We ran r2SCAN on Ba₅B₂O₂N₄ (space group I4/mmm) and found that its crystallographic density Dx is 4.80 g/cm3 and its energy of cohesion is 5.17 eV per atom. When K₃W₂Co₄As₆ (potassium tungsten cobalt arsenide) (space group I4̄m2) is calculated with r2SCAN, the crystallographic density Dx is 6.32 g/cm3, the energy relative to the most stable decomposition products is 56 meV per atom, the energy of cohesion is 3.94 eV per atom and the D(EF) is 0.37 per eV per atom. We ran PBEsol on intermetallic YPd₂Bi (space group Fm3̄m) and found that its crystallographic density Dx is 10.64 g/cm3 and its D(EF) is 0.31 per eV per atom. We ran r2SCAN on DyNiB₄ (dysprosium nickel boride) (space group Pbam) and found that its crystallographic density Dx is 7.65 g/cm3, its energy relative to the most stable decomposition products is 60 meV per atom and its D(EF) is 0.28 per eV per atom. When CaNi₂Ge₂ (calcium nickel germanide) (space group I4/mmm) is calculated with r2SCAN, the crystallographic density Dx is 6.15 g/cm3, the energy of cohesion is 4.39 eV per atom and the D(EF) is 0.585 per eV per atom. When half-Heusler TiIrSn is calculated with r2SCAN, the crystallographic density Dx is 10.14 g/cm3, the energy relative to the most stable decomposition products is 59 meV per atom, the energy of cohesion is 5.69 eV per atom and the D(EF) is 0.86 per eV per atom. When CoTaS₄ (cobalt tantalum sulfide) (space group P2₁/m) is calculated with r2SCAN+rVV10, the crystallographic density Dx is 5.56 g/cm3, the energy relative to the most stable decomposition products is -4 meV per atom and the energy of cohesion is 5.14 eV per atom. When Pa₂NiGa₄Te₂ (protactinium nickel gallium telluride) (space group I4/mmm) is calculated with r2SCAN, the crystallographic density Dx is 8.98 g/cm3, the energy of cohesion is 4.33 eV per atom and the D(EF) is 0.699 per eV per atom. When CaAuGe (calcium gold germanide) (space group Pnma) is calculated with r2SCAN, the crystallographic density Dx is 8.15 g/cm3, the energy relative to the most stable decomposition products is 35 meV per atom, the energy of cohesion is 3.88 eV per atom and the D(EF) is 0.43 per eV per atom. When TbRe₂SiC (space group Cmcm) is calculated with r2SCAN, the crystallographic density Dx is 12.24 g/cm3, the energy relative to the most stable decomposition products is -33 meV per atom and the D(EF) is 0.43 per eV per atom. We ran vdW-DF-cx on vacancy-ordered double perovskite Cs₂PdBr₆ and found that its crystallographic density Dx is 4.83 g/cm3 and its energy relative to the most stable decomposition products is -48 meV per atom. We ran r2SCAN on NbSiSb (space group P4/nmm) and found that its crystallographic density Dx is 7.35 g/cm3, its energy of cohesion is 5.01 eV per atom and its D(EF) is 0.157 per eV per atom. We ran r2SCAN+rVV10 on RbTa₂PSe₂ (space group P6₃/mmc) and found that its crystallographic density Dx is 8.62 g/cm3, its energy of cohesion is 5.43 eV per atom and its D(EF) is 0.12 per eV per atom. We ran PBEsol on LaNi₂ThN₄ (lanthanum nickel thorium nitride) (space group I4̄2m) and found that its crystallographic density Dx is 8.96 g/cm3 and its D(EF) is 0.83 per eV per atom. When intermetallic Ta₂RuPdSn₂ (space group P4̄m2) is calculated with r2SCAN, the crystallographic density Dx is 11.31 g/cm3, the energy relative to the most stable decomposition products is 56 meV per atom and the energy of cohesion is 5.77 eV per atom. We ran r2SCAN on Li3BN2 (space group I41/amd) and found that its crystallographic density Dx is 1.79 g/cm3, its energy relative to the most stable decomposition products is -200 meV per atom and its energy of cohesion is 4.37 eV per atom. Measurements on Li3BN2 (α, tetragonal, P42212) find a density of 1.747 g/cm³ (calculated from X-ray cell).